DFT results

* zinc-blende CdTe (F-43m), interstitial F, with the pure elements as reservoirs: HSE06 hybrid DFT (remark: a lower state may be missing; not checked against measurements) defect formation enthalpy with the Fermi energy at midgap -2.08 eV, favoured charge state with the Fermi energy at the middle of the band gap -1 e, defect formation energy at the valence band maximum (q = +1) -1.79 eV, defect formation energy at the valence band maximum (q = -1) -1.30 eV
* ferroelectric lithium metatantalate, Au substituting for Li, using elemental reference phases for the atomic chemical potentials: HSE06 hybrid DFT (remark: not checked against measurements) defect formation enthalpy with the Fermi energy at midgap 5.89 eV, favoured charge state with the Fermi energy at the middle of the band gap 0.00 e, defect formation energy at the valence band maximum (q = +4) -2.22 eV, defect formation energy at the valence band maximum (q = +2) 1.42 eV, defect formation energy at the valence band maximum (q = 0) 5.89 eV
* Aurivillius-phase SrBi2Ta2O9 (Cmc21), interstitial Li, with the pure elements as reservoirs: r2SCAN with HSE06 band edges (remark: a lower state may be missing; not checked against measurements) defect formation enthalpy with the Fermi energy at midgap -2.03 eV, favoured charge state with the Fermi energy at the middle of the band gap 1 e
* rhombohedral diantimony tritelluride, Se substituting for Te, at the 3a Wyckoff position, CN = 6 (Sb), d$_{avg}$ = 3.17 Å, Δμ$_i$ = 0 for all exchanged species, referenced to the pure elements: HSE06 hybrid DFT (remark: an unsure finite-size correction; not checked against measurements) defect formation enthalpy with the Fermi energy at midgap -0.17 eV, favoured charge state with the Fermi energy at the middle of the band gap 0.00 e, defect formation energy at the valence band maximum (q = 0) -0.17 eV
* rutile magnesium difluoride (#136), Br substituting for F, using elemental reference phases for the atomic chemical potentials: r2SCAN with HSE06 band edges (remark: not checked against measurements) defect formation enthalpy with the Fermi energy at midgap 5.57 eV, favoured charge state with the Fermi energy at the middle of the band gap 0.00 e
* gallium aluminum phosphide GaAl$_3$P$_4$ (#215), K interstitial, atomically ordered alloy, each species in equilibrium with its pure elemental phase: rev-vdW-DF2 with HSE06 band edges (remark: a lower state may be missing; not checked against measurements) defect formation enthalpy with the Fermi energy at midgap 3.22 eV, favoured charge state with the Fermi energy at the middle of the band gap 1 e
* wurtzite InN (P63mc), interstitial Pt, with the pure elements as reservoirs: r2SCAN with HSE06 band edges (remark: an unsure finite-size correction; a lower state may be missing; not checked against measurements) defect formation enthalpy with the Fermi energy at midgap 3.10 eV, favoured charge state with the Fermi energy at the middle of the band gap 2 e
* tetragonal barium metatitanate, Bi substituting for Ba, using elemental reference phases for the atomic chemical potentials: r2SCAN with HSE06 band edges (remark: the perfect host is probably unstable at 0 K; not checked against measurements) defect formation enthalpy with the Fermi energy at midgap 3.85 eV, favoured charge state with the Fermi energy at the middle of the band gap 1 e
* Al$_4$Sb$_3$As (#215), P interstitial, atomically ordered alloy, each species in equilibrium with its pure elemental phase: HSE06 hybrid DFT (remark: a lower state may be missing; not checked against measurements) defect formation enthalpy with the Fermi energy at midgap 2.16 eV, favoured charge state with the Fermi energy at the middle of the band gap -1 e, defect formation energy at the valence band maximum (q = +1) 1.70 eV, defect formation energy at the valence band maximum (q = -1) 2.87 eV
* wurtzite cadmium monosulfide, Pb substituting for Cd, using elemental reference phases for the atomic chemical potentials: r2SCAN+rVV10 with HSE06 band edges (remark: not checked against measurements) defect formation enthalpy with the Fermi energy at midgap 1.08 eV, favoured charge state with the Fermi energy at the middle of the band gap 0.00 e
* ZrSiO4 (I41/amd), Li on Si's site, with the pure elements as reservoirs: r2SCAN with HSE06 band edges (remark: an unsure finite-size correction; not checked against measurements) defect formation enthalpy with the Fermi energy at midgap 6.14 eV, favoured charge state with the Fermi energy at the middle of the band gap -3 e
* indium aluminum arsenide InAl$_3$As$_4$ (#215), Pd substituting for Al, ordered alloy, under the most favorable growth conditions for the defect, Δμ_Pd = -0.75 eV and Δμ_Al = -1.11 eV relative to the elemental phases: r2SCAN with HSE06 band edges (remark: not checked against measurements) defect formation enthalpy with the Fermi energy at midgap 2.02 eV